crystal; space group; case; theory; result
PtMo2Ti3; P4/mmm; pressurized to 4 GPa; hybrid DFT (HSE06); volume 15.2 Å³/atom
V4B2SnGe; P-6m2; -; hybrid DFT (HSE06); density of states within about 0.2 eV of the Fermi level 0.453 states/eV per atom